Calculated properties

crystal  space group  case  theory  remark  result
clean (0001) face of Al₂O₃ in the alpha phase  -  S atom (in F3S; bonded to 3 F, and to O of the surface) of reacted SF4 (split into F3S (on O) and F (on Al)), adsorbed at a surface density of 0.73 × 10¹⁴ per cm²  r²SCAN on r²SCAN+rVV10 geometries  other products may be lower; less sure, as electrons probably drifted into a level that the hole pulls down  Bader charge of S (with the core hole, counting its charge) 2.11 e; adsorbate's gain of Bader electrons with the core hole (which overstates the charge transfer) 0.53
α-quartz SiO₂(0001) with a geminal silanol density of 9.7 nm⁻²  -  S atom (bonded to O of the surface; accepting an H bond from O) of adsorbed atomic S, adsorbed at a surface density of 0.70 × 10¹⁴ per cm²  r²SCAN on r²SCAN+rVV10 geometries  at best metastable, as a reacted form is lower  Bader charge of S (ground state) -0.12 e; Bader charge of S (with the core hole, counting its charge) 0.34 e; adsorbate's gain of Bader electrons with the core hole (which overstates the charge transfer) 0.54
cubic zinc monosulfide  -  S_Zn, charge +2, atom: S with 3 S at 1.99 to 2.45 Å, part of the defect  r2SCAN meta-GGA  -  Bader charge of S (ground state) 0.08 e; change in the Bader charge of S (from the perfect crystal) 1.02 e
molybdenite (moly disulfide)  No. 194  (C_S–Re_Mo) defect complex, 2H structure, lattice parameters fixed at measured values, net charge -1  r2SCAN meta-GGA  -  Bader charge of S (mean over 2 atoms 4.0 Å from the defect's centre) -0.65 e; Bader charge of Mo (one atom 4.1 Å from the defect's centre) 1.25 e; Bader charge of S (mean over 2 atoms 4.4 Å from the defect's centre) -0.66 e